DFT results

r²SCAN predicts that cubic MoRu [Pm-3m, cubic] has a V/N of 14.9 Å³/atom. GAM gives Si13C [Imm2] (at 20 GPa) a V/N of 15.8 Å³/atom.